Calculated properties

Compound & System & Theory & Remark & Result \\
\hline
amorphous In-Zn oxide (In:Zn = 2:1) & O atom (neighbours Zn at 1.93 Å (which has 4 O), Zn at 1.96 Å (5 O), In at 2.01 Å (5 O), Zn at 2.07 Å (5 O)), defect-free, quenched sample 2, 1 eV broadening, energy scale calibrated to ZnO's measured peak & r2SCAN with half a core hole & not checked against measurements; a learned potential made the glass & peak cross-section of the O K-edge absorption (1st of 3 peaks) 0.93 Mb; peak cross-section of the O K-edge absorption (2nd of 3 peaks) 0.96 Mb; peak cross-section of the O K-edge absorption (3rd of 3 peaks) 0.51 Mb \\
amorphous InGaZnO4 (cooled at 3 K/ps) & O atom (of a hydroxyl; neighbours Ga at 1.88 Å (which has 4 O), In at 2.18 Å (6 O); H at 0.997 Å; 1.0 Å from the defect) at interstitial H (charge +1; as a hydroxyl; nearest metals Ga at 2.3 Å, In at 2.5 Å, In at 2.8 Å, In at 3.1 Å and Zn at 3.2 Å), 1 eV broadening, energy scale calibrated to ZnO's measured peak & LAK with a full core hole on r2SCAN geometries & not checked against measurements; a learned potential made the glass & peak cross-section of the O K-edge absorption (1st of 3 peaks) 0.68 Mb; peak cross-section of the O K-edge absorption (2nd of 3 peaks) 1.44 Mb; peak cross-section of the O K-edge absorption (3rd of 3 peaks) 0.33 Mb \\
amorphous InGaO_x (In/Ga = 1/2) & O atom (neighbours Ga at 1.81 Å (which has 4 O), Ga at 1.85 Å (4 O), Ga at 1.91 Å (4 O)), defect-free, melt-quenched sample 7, broadened by 1 eV, energy scale aligned to the experimental peak of ZnO & r2SCAN with half a core hole & not checked against measurements; a learned potential made the glass & peak cross-section of the O K-edge absorption (1st of 2 peaks) 0.81 Mb; peak cross-section of the O K-edge absorption (2nd of 2 peaks) 1.64 Mb \\
amorphous In-Ga-Zn-O (In:Ga:Zn = 3:2:1) & mean spectrum of 8 random O atoms, defect-free, melt-quenched sample 1, broadened by 1 eV, energy scale aligned to the experimental peak of ZnO & r2SCAN with half a core hole & not checked against measurements; a learned potential made the glass & peak cross-section of the O K-edge absorption (1st of 2 peaks) 0.81 Mb; peak cross-section of the O K-edge absorption (2nd of 2 peaks) 0.87 Mb \\
amorphous GaZnO_x (Ga/Zn = 2/1) & O atom (neighbours Ga at 1.79 Å (which has 4 O), Ga at 1.83 Å (4 O), Zn at 1.96 Å (4 O)), defect-free, melt-quenched sample 4, broadened by 1 eV, energy scale aligned to the experimental peak of ZnO & r2SCAN with a full core hole & not checked against measurements; a learned potential made the glass & peak cross-section of the O K-edge absorption (1st of 2 peaks) 1.36 Mb; peak cross-section of the O K-edge absorption (2nd of 2 peaks) 0.54 Mb \\
amorphous GaZnO_x (Ga/Zn = 5/1) & O atom (neighbours Ga at 1.84 Å (which has 4 O), Ga at 1.90 Å (5 O), Ga at 2.05 Å (5 O)), defect-free, melt-quenched sample 8, broadened by 1 eV, energy scale aligned to the experimental peak of ZnO & r2SCAN with a full core hole & not checked against measurements; a learned potential made the glass & peak cross-section of the O K-edge absorption (1st of 3 peaks) 1.04 Mb; peak cross-section of the O K-edge absorption (2nd of 3 peaks) 0.87 Mb; peak cross-section of the O K-edge absorption (3rd of 3 peaks) 0.34 Mb \\
amorphous In-Ga-Zn oxide (In:Ga:Zn = 3:1:1) & O atom (neighbours Ga at 1.86 Å (which has 4 O), Zn at 2.06 Å (5 O), In at 2.34 Å (6 O), In at 2.48 Å (5 O)), defect-free, quenched sample 6, 1 eV broadening, energy scale calibrated to ZnO's measured peak & r2SCAN with half a core hole & not checked against measurements; a learned potential made the glass & peak cross-section of the O K-edge absorption (1st of 3 peaks) 1.28 Mb; peak cross-section of the O K-edge absorption (2nd of 3 peaks) 0.97 Mb; peak cross-section of the O K-edge absorption (3rd of 3 peaks) 0.47 Mb \\
amorphous In-Ga oxide (In:Ga = 1:5) & O atom (neighbours Ga at 1.82 Å (which has 4 O), Ga at 1.89 Å (5 O), In at 2.14 Å (6 O)), defect-free, quenched sample 6, 1 eV broadening, energy scale calibrated to ZnO's measured peak & LAK with a full core hole on r2SCAN geometries & not checked against measurements; a learned potential made the glass & peak cross-section of the O K-edge absorption (1st of 3 peaks) 1.10 Mb; peak cross-section of the O K-edge absorption (2nd of 3 peaks) 0.80 Mb; peak cross-section of the O K-edge absorption (3rd of 3 peaks) 0.93 Mb \\
amorphous In-Ga-Zn-O (In:Ga:Zn = 1:1:4) & O atom (neighbours Zn at 1.88 Å (which has 3 O), Zn at 1.99 Å (4 O), In at 2.22 Å (5 O), In at 2.39 Å (6 O); 2.98 Å from the defect) at an O vacancy (charge +2; the missing O was bonded to 1 Ga and 2 Zn; nearest metals Zn at 2.1 Å, Zn at 2.3 Å, Ga at 2.9 Å, Zn at 3.1 Å and Zn at 3.2 Å), spectral broadening 1 eV, measured ZnO peak used as the energy calibration standard & r2SCAN with half a core hole & not checked against measurements; a learned potential made the glass & peak cross-section of the O K-edge absorption (1st of 3 peaks) 1.18 Mb; peak cross-section of the O K-edge absorption (2nd of 3 peaks) 0.97 Mb; peak cross-section of the O K-edge absorption (3rd of 3 peaks) 0.43 Mb \\
amorphous In-Ga-Zn-O (In:Ga:Zn = 2:3:1) & O atom (neighbours In at 2.08 Å (which has 6 O), In at 2.09 Å (6 O), In at 2.14 Å (6 O)), defect-free, melt-quenched sample 7, broadened by 1 eV, energy scale aligned to the experimental peak of ZnO & LAK with a full core hole on r2SCAN geometries & not checked against measurements; a learned potential made the glass & peak cross-section of the O K-edge absorption (1st of 2 peaks) 1.31 Mb; peak cross-section of the O K-edge absorption (2nd of 2 peaks) 0.74 Mb \\
amorphous InZnO_x (In/Zn = 1/3) & O atom (neighbours Zn at 1.92 Å (which has 4 O), Zn at 1.95 Å (4 O), Zn at 2.02 Å (4 O), In at 2.15 Å (6 O)), defect-free, melt-quenched sample 6, broadened by 1 eV, energy scale aligned to the experimental peak of ZnO & LAK with a full core hole on r2SCAN geometries & not checked against measurements; a learned potential made the glass & peak cross-section of the O K-edge absorption (1st of 3 peaks) 0.90 Mb; peak cross-section of the O K-edge absorption (2nd of 3 peaks) 0.82 Mb; peak cross-section of the O K-edge absorption (3rd of 3 peaks) 0.43 Mb \\
amorphous In-Ga-Zn-O (In:Ga:Zn = 1:4:1) & O atom (neighbours Ga at 1.82 Å (which has 4 O), Ga at 1.85 Å (4 O)), defect-free, melt-quenched sample 6, broadened by 1 eV, energy scale aligned to the experimental peak of ZnO & r2SCAN with a full core hole & not checked against measurements; a learned potential made the glass & peak cross-section of the O K-edge absorption (1st of 2 peaks) 1.32 Mb; peak cross-section of the O K-edge absorption (2nd of 2 peaks) 0.50 Mb \\
amorphous In-Ga-Zn oxide (In:Ga:Zn = 2:2:1) & O atom (neighbours Ga at 1.83 Å (which has 4 O), Zn at 1.99 Å (4 O), In at 2.18 Å (6 O)), defect-free, quenched sample 8, 1 eV broadening, energy scale calibrated to ZnO's measured peak & LAK with a full core hole on r2SCAN geometries & not checked against measurements; a learned potential made the glass & peak cross-section of the O K-edge absorption (1st of 2 peaks) 0.93 Mb; peak cross-section of the O K-edge absorption (2nd of 2 peaks) 0.77 Mb \\
amorphous In2O3 & O atom (neighbours In at 2.00 Å (which has 4 O), In at 2.13 Å (6 O), In at 2.14 Å (6 O); 2.74 Å from the defect) at an O vacancy (charge +2; the missing O was bonded to 4 In; nearest metals In at 2.3 Å, In at 2.5 Å, In at 2.5 Å, In at 2.7 Å and In at 3.7 Å), 1 eV broadening, energy scale calibrated to ZnO's measured peak & r2SCAN with half a core hole & not checked against measurements; a learned potential made the glass & peak cross-section of the O K-edge absorption (1st of 6 peaks) 0.97 Mb; peak cross-section of the O K-edge absorption (2nd of 6 peaks) 1.02 Mb; peak cross-section of the O K-edge absorption (3rd of 6 peaks) 0.63 Mb; peak cross-section of the O K-edge absorption (4th of 6 peaks) 0.60 Mb; peak cross-section of the O K-edge absorption (5th of 6 peaks) 0.54 Mb; peak cross-section of the O K-edge absorption (6th of 6 peaks) 0.50 Mb \\
amorphous In-Ga-Zn-O (In:Ga:Zn = 4:1:1) & O atom (neighbours Ga at 1.86 Å (which has 4 O), Zn at 1.96 Å (4 O), In at 2.07 Å (5 O)), defect-free, melt-quenched sample 7, broadened by 1 eV, energy scale aligned to the experimental peak of ZnO & r2SCAN with a full core hole & not checked against measurements; a learned potential made the glass & peak cross-section of the O K-edge absorption (1st of 3 peaks) 0.85 Mb; peak cross-section of the O K-edge absorption (2nd of 3 peaks) 0.88 Mb; peak cross-section of the O K-edge absorption (3rd of 3 peaks) 0.47 Mb \\
amorphous In-Ga oxide (In:Ga = 1:1) & O atom (neighbours Ga at 1.80 Å (which has 4 O), In at 2.05 Å (5 O), In at 2.21 Å (6 O)), defect-free, quenched sample 8, 1 eV broadening, energy scale calibrated to ZnO's measured peak & LAK with a full core hole on r2SCAN geometries & not checked against measurements; a learned potential made the glass & peak cross-section of the O K-edge absorption (1st of 3 peaks) 0.89 Mb; peak cross-section of the O K-edge absorption (2nd of 3 peaks) 0.92 Mb; peak cross-section of the O K-edge absorption (3rd of 3 peaks) 0.65 Mb \\